Simulation summary

r2SCAN+rVV10 with HSE06 band edges gives I41/amd YPO4(100) on P63/mmc MoSe2(0001) a valence band offset ΔEv (positive if lower in MoSe2) of -3.47 eV and a conduction band offset ΔEc (positive if lower in MoSe2) of 3.00 eV.